Calculated properties

Task: estimate the HSE12s result for Rb4H4TeSSe2 (space group Cm).
Answer: calculated E_g (direct) 3.605 eV, hole effective mass m_h* harmonically averaged over directions 1.081 m0, shear modulus (VRH average) 4.49 GPa, E_VRH 11.77 GPa, ν_H 0.311 and polycrystalline P-wave velocity 2.343 km/s

Task: estimate the vdW-DF3-opt2 result for CaInGeH (space group P3m1).
Answer: calculated band gap E_g 0.45 eV

Q: What does WC give for Nb2GaC MAX phase (space group P63/mmc) (remark: doubtful: it includes the strain energy of another functional's geometry)?
A: The heat of formation is -0.61 eV/atom.

Task: estimate the TM result for TiRu₂P₂ (space group I4/mmm).
Answer: electronic density of states near the Fermi level (within about 0.2 eV) 0.513 states/eV per atom

Task: estimate the BEEF-vdW result for Ag₂NiSnS₄ (space group Fmm2).
Answer: electronic density of states near the Fermi level (within about 0.4 eV) 0.539 states/eV per atom and maximum spin magnetic moment on a single atom 1.052 Bohr magnetons

Task: estimate the PBEsol result for SrCuYSe₃ (space group P2₁/m).
Answer: heat of formation -1.56 eV/atom

Q: What does HSE06 give for SrTiSi2O7 (space group Cmcm) (+1.5% uniaxial strain along [001])?
A: The calculated band gap E_g is 5.79 eV.

Q: What does PBEsol give for HfTaCu (space group P4/mmm) (remark: without LO-TO splitting)?
A: The maximum zone-center phonon frequency (no LO-TO splitting) is 177 cm-1.

Q: What does PBEsol give for CsAu₂F₃ (space group Immm) (cell parameters taken from CsAg₂F₃) (remark: without LO-TO splitting)?
A: The maximum zone-center phonon frequency (no LO-TO splitting) is 243 cm-1.

Q: What does r2SCAN-L give for MnAl₂ (space group P4/mmm)?
A: The net magnetization is 0.49 μ_B/atom.

Task: estimate the HSE06 result for Zr₆Ti₄CuAg (space group I4/mmm).
Answer: V/N 19.9 Å^3/atom

Q: What does PBEsol give for Ga2SiTe (space group I-42d) (+2% uniaxial strain along [001])?
A: The lowest ω_opt(Γ) (< 0 if imaginary) is 58.28 cm-1.

Task: estimate the PBEsol result for Au₂Al (space group Cmc2₁).
Answer: heat of formation -0.34 eV/atom
When Au2Al (γ) is measured, the formation enthalpy is -104.7 kJ/mol.

Q: What does PET-OMat-S (machine-learned potential) give for cubic BaF2 (space group Fm-3m) (+1.6% biaxial strain in the (110) plane)?
A: The lowest ω_opt(Γ) (< 0 if imaginary) is 155.7 cm-1, the average lattice thermal conductivity at 300 K is 3.680 W/m·K and the orientation-averaged phonon thermal conductivity at 300 K for isotopically pure material is 3.685 W/m·K.
Measurements on unstrained BaF2 (Fm-3m) find a thermal conductivity of 0.109 W/(cm K) (single crystal, 305 K).

Task: estimate the SevenNet-0 (machine-learned potential) result for AgCu₇ (space group P4/mmm).
Answer: lowest ω_opt(Γ) (< 0 if imaginary) 55.26 cm-1

Task: estimate the HSE06 result for TaNb₃C₂P₂ (space group P3m1).
Answer: V/N 13.4 Å^3/atom

Task: estimate the PBEsol+SOC result for Cs₂CaI₄ (space group I4/mmm).
Answer: effective mass of electrons 0.61 m0

Task: estimate the PBEsol result for InGaNAs (space group R3m) ((0001) biaxial strain, ε = -2%) (remark: without LO-TO splitting).
Answer: maximum zone-center phonon frequency (no LO-TO splitting) 555 cm-1

Q: What does MACE-MPA-0 (machine-learned potential) give for Ni6Ga4AlSi (space group I4/mmm)?
A: The lowest ω_opt(Γ) (< 0 if imaginary) is 90.57 cm-1.

Task: estimate the HSEsol result for Ga3Al2N2Sb3 (space group I-4m2).
Answer: calculated band gap E_g 0.00 eV

Q: What does DD-RSH-CAM+SOC give for Lu2O2Te (space group P-3m1) (+1% biaxial strain in the (10-10) plane, other dimensions held)?
A: The calculated band gap E_g is 0.94 eV.

Q: What does HSE12s give for L10 MnPd (space group P4/mmm)?
A: The calculated band gap E_g is 0.00 eV.

Q: What does PET-MAD-S 1.6+D3(BJ) (machine-learned potential) give for Ca₃MgPBiI₂ (space group Pm)?
A: The bulk modulus K is 31 GPa.

Task: estimate the r²SCAN result for K₂Li₂TiTe₄ (space group C222).
Answer: lowest ω_opt(Γ) (< 0 if imaginary) 26.63 cm-1, orientationally averaged electronic relative permittivity ε_r,∞ 4.894 and zero-frequency electronic refractive index (directional average) 2.212

Task: estimate the PBEsol result for AgY₂ScC (space group P4/mmm).
Answer: lowest ω_opt(Γ) (< 0 if imaginary) 65.47 cm-1

Q: What does HSE06+BSE give for CsRbNa₂Ti₂O₆ (space group Amm2)?
A: The E_b (lowest direct exciton) is 1.502 eV, the photon energy of the first optically allowed exciton resonance is 3.850 eV and the refractive index at 589 nm including excitonic effects is 1.956.

Q: What does HISS give for Na₄Au₂PSb (space group Amm2)?
A: The calculated band gap E_g is 0.86 eV.

Q: What does LDA give for Sr₂Pd (space group Fm3̄m) (remark: without LO-TO splitting)?
A: The maximum zone-center phonon frequency (no LO-TO splitting) is 134 cm-1.

Task: estimate the r2SCAN+SOC result for zirconium(IV) molybdate (space group Pmn2₁) (-1% uniaxial deformation along [001]) (remark: doubtful: the cell isn't fully relaxed).
Answer: calculated band gap E_g 3.61 eV

Task: estimate the TASK result for Mg₂Cd₃S₄Se (space group R3m).
Answer: effective mass of electrons 0.26 m0

Q: What does SevenNet-0 (machine-learned potential) give for TiPdPtAu (space group I-4m2)?
A: The lowest ω_opt(Γ) (< 0 if imaginary) is 86.48 cm-1.

Q: What does CHGNet 0.3.0 (machine-learned potential) give for Ti₆SeO₅ (space group P6̄2m) ((101̄0) biaxial strain, ε = +2%) (remark: without LO-TO splitting)?
A: The maximum zone-center phonon frequency (no LO-TO splitting) is 378 cm-1.